Calculated properties

Formula  Symmetry  System  Functional  Result
Y3Co2Al9  Immm  neutral V_Al (10-fold site), supercell size: 28 atoms  DFT (PBEsol)  density of states within about 0.4 eV of the Fermi level 0.513 states/eV per atom
CaPtPdGa2  I-4m2  neutral V_Pd, supercell size: 25 atoms  HSE06 hybrid DFT  density of states within about 0.4 eV of the Fermi level 0.366 states/eV per atom
Ca2Ag5Zn2  P4/mmm  neutral Ca_i, supercell size: 36 atoms  DFT (PBEsol)  density of states within about 0.4 eV of the Fermi level 0.395 states/eV per atom
Ca4MgAg  P4/mmm  -  HSE06 hybrid DFT  density of states within about 0.4 eV of the Fermi level 0.726 states/eV per atom; shear modulus (Hill average) 11.48 GPa; Young's modulus (Hill average) 29.49 GPa; elastic constant C11 37.86 GPa; elastic constant C12 13.41 GPa; elastic constant C13 18.14 GPa
Rb2NiBr4Cl2  I4/mmm  neutral Rb vacancy, 36-atom cell  DFT (PBEsol)  density of states within about 0.4 eV of the Fermi level 0.425 states/eV per atom
La2YRh4Sb3  P-4m2  neutral Rh_Sb (5-fold site), supercell size: 30 atoms  DFT (PBEsol)  density of states within about 0.4 eV of the Fermi level 0.686 states/eV per atom
CoPd3Ni4  C2/m  Zn substituting for Co, 1 in 4  r2SCAN meta-GGA  density of states within about 0.4 eV of the Fermi level 0.988 states/eV per atom; spin polarisation near the Fermi level -69.84 %; net spin moment of the cell 22.15 μB; largest spin moment on one atom 2.199 μB
Cd5STeSe3  Cm  -  DFT (PBEsol)  density of states within about 0.4 eV of the Fermi level 0.311 states/eV per atom